Computed values

| crystal | case | theory | remark | ⁷¹Ga quadrupolar coupling constant C_Q [MHz] |
|---|---|---|---|---|
| amorphous InGaZnO4 of low density (5.53 g/cm³) | Ga atom (bonded to 5 O at 1.89 to 2.14 Å), defect-free, quenched sample 3 | HSE06 on r2SCAN geometries | such values missed their lab check; a learned potential made the glass | 12.2 |